First-principles data

Formula, Space group, Functional, Result
CaAu₃Al₇, R-3c, DFT (r2SCAN), rms displacement along one axis at 0 K (Ca) 0.050 Å; rms displacement along one axis at 0 K (Au) 0.032 Å; rms displacement along one axis at 0 K (Al) 0.054 Å
LaCoTeO₆, P312, r2SCAN+U, rms displacement along one axis at 0 K (La) 0.034 Å; rms displacement along one axis at 0 K (Co) 0.034 Å; rms displacement along one axis at 0 K (Te) 0.028 Å; rms displacement along one axis at 0 K (O) 0.055 Å
Ga₄AsP₃, P-43m, DFT (r2SCAN), rms displacement along one axis at 0 K (Ga) 0.042 Å; rms displacement along one axis at 0 K (As) 0.039 Å; rms displacement along one axis at 0 K (P) 0.046 Å
Cs₂CuCl₄, Pnma, r2SCAN+rVV10, rms displacement along one axis at 0 K (Cs) 0.054 Å; rms displacement along one axis at 0 K (Cu) 0.053 Å; rms displacement along one axis at 0 K (Cl) 0.071 Å